| Compound | Space group | Case | experimental value | Method | Remark | Result |
|---|---|---|---|---|---|---|
| Ge4Si3C | Cm, monoclinic | (010)-oriented surface, 3.8 Å thin film | - | DFT-LDA | - | ionization energy 5.0 eV |
| In5AlN6 | P31m, trigonal | - | - | GFN1-xTB (tight binding) | - | volume per atom 16 Å³ per atom |
| AgCrTe2 | R3m, rhombohedral | (11-20)-oriented surface, 8.2 Å thin film | - | r²SCAN | - | largest single-site spin moment (m_max) 3.310 μ_B |
| gray As | R-3m | - | - | r²SCAN | - | density of states within about 0.4 eV of the Fermi energy 0.112 states/eV per atom |
| CoNiGe2Si2 | R3m | (11-20) surface, 7.8 Å film | - | GGA-PBE | - | work function 4.8 eV |
| MgSiO3 | R32, rhombohedral | substitutional tin on the silicon site, 1 in every 8 substituted | - | GGA-PBE | - | substitutional energy 3.4 eV |
| Mg5Au | R32, rhombohedral | neutral vacant magnesium site (next to 2 Au and 10 Mg), 24-site supercell, μ_Mg at the Mg-rich limit | - | PET-OMAD-S (machine-learned potential) | - | E_f 0.7 eV |
| MoC | P63/mmc | (10-10) surface, 5.0 Å film | MoC (phase not stated): work function 3.8 eV | GGA-PBE | - | work function 4.6 eV |
| ferroelectric orthorhombic ZrO2 | - | (100)-oriented surface, 5.3 Å thin film | - | GGA-PBE | - | ionization energy 7.3 eV |
| In5P4Sb | R3m, rhombohedral | (11-20)-oriented surface, 8.5 Å thin film | - | GGA-PBEsol | - | CBM depth below vacuum 3.9 eV |
| GaAl3B2N6 | Cm, monoclinic | substitutional zinc on the aluminum site (site 3 of 3), 1 in every 9 substituted | - | GGA-PBEsol | - | calculated widest gap in the density of states around EF 3.832 eV; calculated gap between the highest occupied and lowest unoccupied levels 0.000 eV |
| HfZrRu2 | Fm-3m, cubic | - | - | GGA-PBE | - | E_form -0.7 eV atom⁻¹ |
| TaTi2C3 | Immm | (010) surface, 6.6 Å film | - | GGA-PBE | - | density of states within about 0.2 eV of the Fermi energy 0.222 states/eV per atom |
| PdNiSi2 | Pmn21, orthorhombic | - | - | MACE-MPA-0 (machine-learned potential) | - | G_Hill 66.63 GPa; VRH Young's modulus 175.4 GPa; Voigt-Reuss-Hill Poisson ratio ν_VRH 0.317; longitudinal wave velocity of the polycrystalline aggregate 6.035 km s⁻¹; polycrystalline shear wave velocity 3.127 km s⁻¹; elastic Debye temperature θD 437.8 K |
| InAlO3 | R3c, rhombohedral | (11-20)-oriented surface, 10.3 Å thin film | - | HSE06@PBE | - | ionization energy 7.8 eV |
| Hf2SSe2Te | P3m1 | neutral Se vacancy (site 1 of 2), 24-atom cell | - | revPBE+SOC | doubtful | density of states within about 0.4 eV of the Fermi energy 0.380 states/eV per atom |